First-principles data

H-containing amorphous SiBCN (8 at.% H, simulated as Si28B24N54C8H10), reaction B-N + H2 → B-H + H-N of one molecule with one B-N bond, at one 1.46 Å bond picked for a low transition state, with the attacked B bonded to 1 N and 2 C, and the leaving N to 1 B and 2 Si at angles of 98° and 130° to the bond, in the product
functional: r2SCAN+rVV10
remark: the glass is a bond-switching model; the attacked bond doesn't fully break
Bader charge on the attacked B atom: 1.82 e
Bader charge of the leaving nitrogen: -2.03 e
net Bader charge on the reacting molecule's attacking H: -0.64 e
Bader charge on the transferred H atom: 0.48 e